[RPBE] niobium boride (Nb3B4) [Immm] (remark: not checked against measurements): ballistic conductance per area (across the (001) plane) = 0.620 ×10¹⁵ S/m², ballistic conductance per area (across the (100) plane) = 0.809 ×10¹⁵ S/m², ballistic conductance per area (across the (010) plane) = 0.721 ×10¹⁵ S/m², ballistic conductance per area (across the (110) plane) = 0.726 ×10¹⁵ S/m², ballistic conductance per area (across the (101) plane) = 0.802 ×10¹⁵ S/m², ballistic conductance per area (across the (011) plane) = 0.717 ×10¹⁵ S/m²